Computed values

HSE06+D3(BJ) predicts that TiRe3S6Te2 (#156) has an electronic density of states near the Fermi level (within about 0.4 eV) of 0.390 states/eV per atom, a spin polarization near the Fermi level of 13.36 % and a largest local magnetic moment (spin contribution) of 0.539 Bohr magnetons.
BEEF-vdW predicts that Y2ScPt6Pd3 (#12) has an electronic density of states near the Fermi level (within about 0.4 eV) of 0.706 states/eV per atom and a ΔE_mix vs. P4/mmm YPt2Pd and P4/mmm ScPt2Pd of 8.635 meV/atom.
LAK predicts that Ir2Cu3 (C2/m) has an electronic density of states near the Fermi level (within about 0.4 eV) of 0.612 states/eV per atom.
DFT (r2SCAN) gives TaTi2Si3C6 (#156) (remark: doubtful: the average over energy may be far from the value at the Fermi level itself, and can even change the other way) an electronic density of states near the Fermi level (within about 0.4 eV) of 0.251 states/eV per atom.
HISS predicts that V (#229) has an electronic density of states near the Fermi level (within about 0.4 eV) of 1.241 states/eV per atom.
DFT (r2SCAN) gives V6Mo3Ti2Cr (#71) an electronic density of states near the Fermi level (within about 0.4 eV) of 1.287 states/eV per atom, a Γ-point frequency of the computational cell's topmost phonon branch of 286.5 cm^-1 and a ΔE_mix vs. Fm-3m V2MoCr and Fm-3m V2MoTi of -2.901 meV/atom.
HSE12 gives MgIr3 (#44) an electronic density of states near the Fermi level (within about 0.4 eV) of 0.350 states/eV per atom.
DFT (r2SCAN) gives WC-type MoN (#187) an electronic density of states near the Fermi level (within about 0.4 eV) of 0.542 states/eV per atom.
optB88-vdW gives Zn7STe6 (#166) (remark: doubtful) an electronic density of states near the Fermi level (within about 0.4 eV) of 0.361 states/eV per atom.
GAM gives In6BiSb2Te2Se (#12) an electronic density of states near the Fermi level (within about 0.4 eV) of 0.486 states/eV per atom.
DFT (r2SCAN) predicts that La4Ga2Si5Ge (#5) has an electronic density of states near the Fermi level (within about 0.4 eV) of 0.383 states/eV per atom, a Γ-point frequency of the computational cell's topmost phonon branch of 417.8 cm^-1 and a ΔE_mix vs. Imm2 La2GaSi3 and Imm2 La2GaGe3 of 0.230 meV/atom.
r2SCAN-L predicts that LiAgO (#65) has an electronic density of states near the Fermi level (within about 0.4 eV) of 0.102 states/eV per atom.
hybrid DFT (HSE06) predicts that Y4GaSi3 (#8) has an electronic density of states near the Fermi level (within about 0.4 eV) of 0.455 states/eV per atom, a Hill-averaged shear modulus GH of 67.99 GPa, a polycrystalline Young's modulus (Hill) of 162.3 GPa, a Γ-point frequency of the computational cell's topmost phonon branch of 330.8 cm^-1, a ΔE_mix vs. Cmcm YGa and Cmcm YSi of -12.25 meV/atom and a polycrystalline Poisson's ratio ν (Hill average) of 0.194.
TM gives W3SnSe4Te4 (#25) (on the lattice of W3VSe4Te4) an electronic density of states near the Fermi level (within about 0.4 eV) of 0.379 states/eV per atom.
optPBE-vdW predicts that Pt2Pd2Mg (#71) has an electronic density of states near the Fermi level (within about 0.4 eV) of 1.007 states/eV per atom.
vdW-DF3-opt2 predicts that Nb3MoS8 (#160) has an electronic density of states near the Fermi level (within about 0.4 eV) of 0.645 states/eV per atom.